Simulation summary

HSE12s predicts that Ca2MnSe3 (space group Cmcm) (non-spin-polarized) has a calculated energy gap of 0.00 eV.
BLYP predicts that Sr2Au6In (space group Fm-3m) (at p = 2 GPa) has an electronic DOS in a window of about ±0.2 eV centered on the Fermi energy of 0.241 states/eV per atom.